Computed values

Compound, Symmetry, System, Method, Energy relative to the unstrained cell [meV/atom], "Mean in-plane stress, positive in tension [GPa]"
monoclinic GeSi2P4, P21/m, -2.4% isotropic strain within the (100) plane, PBEsol, 6.455, -1.594